Calculated properties

Crystal  Case  Method  Remark  Shift in adsorption energy vs. the clean surface (positive if weaker) [eV]
MoOF4 adsorbed on Mo(110) precovered with 10.7 H per nm²  1.12 nm² cell  RPBE//rev-vdW-DF2  the same calculation in rev-vdW-DF2 missed its lab check on clean surfaces; it may split as it lands  0.67